First-principles data

With HSE06 ΔSCF, we obtain for a Ge atom (bonded to 2 Si at 2.42 to 2.47 Å and 1 Ge at 2.45 Å; 2.1 Å from the defect's centre; 6.4 Å into the Si0.5Ge0.5 from the interface) at a Ge vacancy (charge -1; spin moment 1 μB; 7.8 Å into the Si0.5Ge0.5 from the interface) in a stack of coherent Si₀.₅Ge₀.₅/Si(001) heterostructure with Si₀.₅Ge₀.₅ strained to the substrate (remark: atoms' shifts narrowly missed their lab check; one small model of the interface; the mean of any spin-split line) a Ge 2p core-level shift relative to the same atom in the defect-free structure of -0.80 eV.
Calculations on Ge on Zr's site next to Sr on Zr's site in monoclinic ZrO2 in P21/c (charge -2, atom: Ge with 6 O at 1.81 to 2.07 Å, part of the defect) with PBEsol ΔSCF on r2SCAN geometries (remark: such values missed their lab check) yield a Ge 2p BE shift referenced to the germanium-on-zirconium defect with charge 0 of -0.43 eV.
Calculations on a Ge atom (bonded to 4 Ge at 2.45 to 2.50 Å; 3.2 Å from the defect's centre; 2.0 Å into the Ge from the interface) at interstitial H (charge +1; 4.1 Å into the Ge from the interface) in a stack of (001)Ge/GeO₂ structure with HSE06 ΔSCF (remark: atoms' shifts narrowly missed their lab check; one small model of the interface) yield a ΔEB(Ge 2p) referenced to the mean EB inside the Ge without the defect of 0.36 eV.
With PBEsol ΔSCF on HSE06 geometries, we obtain for a Ge atom (bonded to 1 N at 1.92 Å and 3 Ge at 2.43 to 2.54 Å; bonded to the added N; 1.9 Å into the Ge from the interface) at a Ge dangling bond (backed by three Ge) with N in place of the Ge (charge 0; 1.1 Å into the Ge from the interface) in a stack of (001)Ge/Al₂O₃ structure (remark: atoms' shifts narrowly missed their lab check; one small model of the interface) a ΔEB(Ge 2p) referenced to the mean EB inside the Ge without the defect of 0.08 eV, a Ge 2p binding energy shift due to initial-state effects, relative to the line averaged over the germanium interior before the defect is introduced of 0.04 eV and a Ge 2p final-state shift, referenced to the mean peak position in the interior of the pristine Ge of 0.04 eV.
Calculations on Ca on Ga's site next to Ge on Ga's site in β-Ga2O3 in C2/m (charge 0, on the Ga site with 6 O at 1.94 to 2.07 Å and the Ga site with 4 O at 1.84 to 1.87 Å, atom: Ge with 4 O at 1.73 to 1.78 Å, part of the defect) with r2SCAN ΔSCF (remark: such values missed their lab check) yield a Ge 2p BE shift referenced to the germanium-on-gallium defect with charge +1 of -0.42 eV, an initial-state term of ΔEB(Ge 2p) (reference: Ge on the Ga site, defect charge +1) of -0.44 eV and a final-state component of the Ge 2p CLS (vs. Ge_Ga with q = +1) of 0.02 eV.
With PBEsol ΔSCF on HSE06 geometries, we obtain for a Ge atom (bonded to 3 Si at 2.37 to 2.40 Å and 1 Ge at 2.40 Å; 6.1 Å from the defect's centre; 7.4 Å into the Si0.5Ge0.5 from the Si0.5Ge0.5/SiO2 interface at the channel's upper face) at interstitial H (charge -1; 7.2 Å into the Si0.5Ge0.5 from the Si0.5Ge0.5/SiO2 interface at the channel's upper face) in a stack of HfO₂/SiO₂ on Si₀.₅Ge₀.₅(001) pseudomorphically strained to Si (remark: atoms' shifts narrowly missed their lab check; one small model of the interface; the alloy is an ordered stand-in) a Ge 2p XPS chemical shift relative to the average binding energy inside defect-free Si₀.₅Ge₀.₅ of -0.14 eV, a ΔE_init(Ge 2p) relative to the mean binding energy inside defect-free Si₀.₅Ge₀.₅ of -0.13 eV and a Ge 2p core-level shift due to final-state screening, measured from the interior average of the Si₀.₅Ge₀.₅ with the defect absent of -0.01 eV.
Calculations on a P-for-Ge substitution paired with a Ga-for-Si substitution in zinc-blende SiGe (an ordered alloy, charge 0, atom: Ge with 3 Si at 2.38 to 2.40 Å and 1 Ga at 2.42 Å, 2.4 Å from the defect) with r2SCAN ΔSCF (remark: such values missed their lab check; one k-point can split like atoms by about 0.3 eV) yield a binding-energy shift of the Ge 2p photoemission peak from its position in the defect-free material of -0.32 eV, a Ge 2p initial-state CLS vs. defect-free bulk of -0.30 eV and a final-state term of the Ge 2p CLS (referenced to the defect-free bulk) of -0.02 eV.
With HSE06 ΔSCF on r2SCAN geometries, we obtain for an Ir-for-Ge substitution in rutile GeO₂ (charge -1, atom: Ge with 6 O at 1.84 to 1.93 Å, 2.9 Å from the defect) (remark: such values missed their lab check) a binding-energy shift of the Ge 2p photoemission peak from its position in the defect-free material of -0.62 eV.
With HSE06 ΔSCF on r2SCAN geometries, we obtain for Ge on Al's site next to Zr on Al's site in alpha-Al2O3 in R-3c (charge -2, atom: Ge with 3 O at 2.03 to 2.04 Å and 1 Al at 2.48 Å, part of the defect) (remark: such values missed their lab check) a Ge 2p BE shift referenced to the germanium-on-aluminum defect with charge +1 of -5.06 eV.
Calculations on Ag on Ge's site in diamond-cubic Ge in Fd-3m (at the measured lattice, charge +1, atom: Ge with 4 Ge at 2.45 to 2.48 Å, 4.0 Å from the defect) with PBEsol ΔSCF on r2SCAN geometries (remark: such values missed their lab check; the ground state's spin is unsure; one k-point can split like atoms by about 0.3 eV; less sure, as charge may have moved towards the hole) yield a binding-energy shift of the Ge 2p photoemission peak from its position in the defect-free material of 0.07 eV.
With PBEsol ΔSCF on r2SCAN geometries, we obtain for a Ge-for-Si substitution paired with a F-for-C substitution in 4H-SiC in P6₃mc (4H polytype, charge -1, on the C site with 4 Si at 1.88 to 1.90 Å and the Si site with 4 C at 1.88 to 1.89 Å, atom: Ge with 3 C at 1.95 to 2.06 Å and 1 F at 2.48 Å, part of the defect) (remark: such values missed their lab check) a Ge 2p BE shift referenced to the germanium-on-silicon defect with charge 0 of -0.86 eV.